Computed values

Q: What does r2SCAN+rVV10 give for CuC10O2N2H8S2 [P-1]?
A: The Cu magnetic moment is 0.56 Bohr magnetons, the O magnetic moment is 0.07 Bohr magnetons and the S magnetic moment is 0.04 Bohr magnetons.

Q: What does r2SCAN+rVV10 give for MnZrSe4 [C2/m]?
A: The Mn magnetic moment is 3.36 Bohr magnetons.

Task: estimate the r2SCAN+rVV10 result for BaSr2Eu2Cl10 [I4/mmm].
Answer: Eu magnetic moment 6.90 Bohr magnetons

Task: estimate the r2SCAN result for K3Am(PO4)2 [P2_1/m].
Answer: Am magnetic moment 5.44 Bohr magnetons